DFT results

HSE06 (partly with r²SCAN force constants) + T-matrix and Boltzmann transport predicts that In-site Cr in cubic indium oxide (1×10²⁰ uncharged defects per cm³ on C2 indium positions, spin state with 2S = 3) (remark: the same calculation in r2SCAN missed its lab check; leaves out scattering by the defect's spin or reorientation) has a reduction in lattice thermal conductivity at room temperature of 3.9 % and a defect contribution to the thermal resistivity at room temperature of 3.2 m K/kW.